DFT results

Ti7Cu (space group I4/mmm) was studied in DFT-r2SCAN, where its density equals 5.023 g/cm³, its mean distance to the nearest neighbour equals 2.834 Å, its lattice constant a equals 4.020 Å, its lattice constant c equals 16.31 Å and its mean distance from the Ti site to its 8 nearest neighbours equals 2.843 Å.

Ce2Pt4ZnPb3 (space group P-4m2) was studied in DFT-PBEsol, where its density equals 13.41 g/cm³, its mean distance to the nearest neighbour equals 2.786 Å, its lattice constant a equals 4.197 Å, its lattice constant c equals 12.29 Å and its mean distance from the Pb site to its first shell of neighbours equals 2.713 Å.

Within DFT-r2SCAN, MgY2SiSe6 (space group R-3) is found to have a density of 4.739 g/cm³, a mean distance to the nearest neighbour of 2.592 Å, a lattice constant a of 6.969 Å, a lattice constant c of 17.60 Å and a mean distance from the Y site to its 6 nearest neighbours of 2.869 Å.

Within DFT-r2SCAN, SnNi3S4 (space group P-43m) is found to have a density of 5.067 g/cm³, a mean distance to the nearest neighbour of 2.346 Å, a lattice constant a of 5.176 Å and a mean distance from the Sn site to its 4 nearest neighbours of 2.471 Å.

Within DFT-r2SCAN, Cr3Si-type Nb3Pt (biaxially strained by -2% in the (110) plane) is found to have a density of 11.62 g/cm³, a mean distance to the nearest neighbour of 2.635 Å, a shortest distance from Pt to its first shell of neighbours of 2.846 Å, a longest distance from Pt to its first shell of neighbours of 2.923 Å and a strain normal to the (110) plane of 1.983 %. Experimentally, unstrained Nb3Pt (Pm-3n) has a density of 11.5 g/cm³.

Mo3IrN (space group Pm-3m) was studied in DFT-PBEsol, where its density equals 12.40 g/cm³, its mean distance to the nearest neighbour equals 2.190 Å, its lattice constant a equals 4.044 Å and its mean distance from the Mo site to its 2 nearest neighbours equals 2.022 Å.

Within DFT-r2SCAN, Sc2Sn3N4 (space group P-3m1) is found to have a density of 6.321 g/cm³, a mean distance to the nearest neighbour of 2.267 Å, a lattice constant a of 3.233 Å, a lattice constant c of 14.57 Å and a mean distance from the Sn site to its first shell of neighbours of 2.431 Å.

Within DFT-r2SCAN, Hf3Ir2PdZnIn2 (space group Amm2) is found to have a density of 13.59 g/cm³, a mean distance to the nearest neighbour of 2.690 Å, a lattice constant a of 3.240 Å, a lattice constant b of 13.11 Å, a lattice constant c of 7.604 Å and a mean distance from the Hf site to its 13 nearest neighbours of 3.024 Å.

Within DFT-r2SCAN, PbCdSn2TeSe3 (space group C2) is found to have a density of 6.799 g/cm³, a mean distance to the nearest neighbour of 2.941 Å, a lattice constant a of 8.611 Å, a lattice constant b of 17.24 Å, a lattice constant c of 7.426 Å and a β of the conventional cell of 125.2 °.

Within DFT-PBEsol, SrFe2Ga5 (space group Immm) is found to have a density of 6.593 g/cm³, a mean distance to the nearest neighbour of 2.473 Å, a lattice constant a of 3.962 Å, a lattice constant b of 6.923 Å, a lattice constant c of 10.06 Å and a mean distance from the Fe site to its 7 nearest neighbours of 2.426 Å.

SrB2PbS6 (space group R-3) was studied in DFT-r2SCAN, where its density equals 3.528 g/cm³, its mean distance to the nearest neighbour equals 2.014 Å, its lattice constant a equals 6.232 Å, its lattice constant c equals 21.36 Å and its mean distance from the S site to its first shell of neighbours equals 1.804 Å.

Within DFT-HSE06, Cd2Pb2SeTe3 (space group Fmm2) is found to have a density of 5.792 g/cm³, a mean distance to the nearest neighbour of 2.828 Å, a lattice constant a of 9.308 Å, a lattice constant b of 9.680 Å, a lattice constant c of 14.01 Å and a mean distance from the Pb site to its 4 nearest neighbours of 3.092 Å.

Within DFT-r2SCAN, Rh7Zn (space group Fm-3m) is found to have a density of 11.94 g/cm³, a mean distance to the nearest neighbour of 2.683 Å, a lattice constant a of 7.589 Å and a mean distance from the Zn site to its 12 nearest neighbours of 2.683 Å.

Within DFT-r2SCAN, Zr3CrAl2C2 (space group P3m1) is found to have a density of 5.212 g/cm³, a mean distance to the nearest neighbour of 2.391 Å, a lattice constant a of 3.245 Å, a lattice constant c of 14.10 Å and a mean distance from the Zr site to its 3 nearest neighbours of 2.284 Å.

Sc2Zn5Ga (space group Amm2) was studied in DFT-r2SCAN, where its density equals 6.221 g/cm³, its mean distance to the nearest neighbour equals 2.711 Å, its lattice constant a equals 4.329 Å, its lattice constant b equals 5.762 Å, its lattice constant c equals 10.41 Å and its mean distance from the Ga site to its 12 nearest neighbours equals 2.851 Å.

Within DFT-r2SCAN, HfAuGeSi (space group P4/nmm) is found to have a density of 11.43 g/cm³, a mean distance to the nearest neighbour of 2.722 Å, a lattice constant a of 3.864 Å, a lattice constant c of 9.265 Å and a mean distance from the Au site to its 12 nearest neighbours of 2.857 Å.